Compound, Case, Functional, Remark, ¹⁷O QCC (C_Q) [MHz]
"InGaZnO4 (amorphous, low density, 4.75 g/cm³)", "O atom (bonded to 1 In, 1 Ga and 1 Zn; 3.19 Å from the defect) at interstitial H (charge -1; as a hydroxyl; nearest metals Ga at 2.4 Å, In at 2.5 Å, Zn at 2.7 Å, In at 2.9 Å and In at 3.0 Å)", LAK on r²SCAN geometries, "such values missed their lab check; a learned potential made the glass; metals trap two of the electrons, and in HSE06 such forms are almost never as stable as charge +1", 4.29